Calculated properties

| Compound | System | Theory | Remark | Result |
|---|---|---|---|---|
| Si(111):Cl with one Cl per top Si | etch step (*Si)2SiCl2 → the surface without it + SiCl2(g) (SiCl2 leaving; once the site has reacted with 1 HCl), lateral cell area of 1.15 nm² | transition-state theory on RPBE//r2SCAN+rVV10 | r2SCAN+rVV10 missed its lab check on barriers; includes the strain of a crowded layer; the products lie above the transition state | log10 k for crossing the barrier at 25 °C (k in s⁻¹) -8.1; log10 k for crossing the barrier at 250 °C (k in s⁻¹) 1.7; log10 k for crossing the barrier at 600 °C (k in s⁻¹) 6.9 |
| amorphous SiO2 with 4.1 F per nm² | etch step (*O)2SiF2 + HF(g) + H2O(g) → (*O)SiF3 + *OH + H2O(g) (HF breaking the Si-O back bond, with H2O as the proton's relay), at the Si that starts bonded to F at 1.56, F at 1.58, O at 1.60 and O at 1.61 Å, whose 1.61 Å bond breaks, 1.45 nm² cell | transition-state theory on HSE06-D3(BJ)//r2SCAN+rVV10 with a ωB97M-V cluster correction | r2SCAN+rVV10 missed its lab check on barriers; one patch of a glass that a learned potential made; one site of one small amorphous model; the products lie above the transition state; the surface is metastable, as it has a lower form | decadic logarithm of the barrier-crossing rate constant in s⁻¹ from the adsorbed state at 25 °C 4.9; decadic logarithm of the barrier-crossing rate constant in s⁻¹ from the adsorbed state at 250 °C 7.3; decadic logarithm of the barrier-crossing rate constant in s⁻¹ from the adsorbed state at 600 °C 8.5 |